Simulation summary

CsTlHg2Se4 (I222)
functional: r2SCAN+rVV10
5p-projected electron count per Cs site in the occupied bands: 6.0
VBM-referenced center of mass of the occupied Cs 5p partial DOS: -7.06 eV
6s-projected electron count per Tl site in the occupied bands: 1.2
VBM-referenced center of mass of the occupied Tl 6s partial DOS: -5.80 eV
6p-projected electron count per Tl site in the occupied bands: 1.6
5d-projected electron count per Hg site in the occupied bands: 9.9

C₆H₄BaN₂O₅ (P-1, No. 2)
functional: r2SCAN+rVV10
elastic modulus c24: -4.4 GPa
elastic modulus c25: -0.8 GPa
elastic modulus c26: 0.6 GPa
elastic modulus c34: -14.1 GPa
elastic modulus c35: -3.1 GPa
elastic modulus c36: 2.9 GPa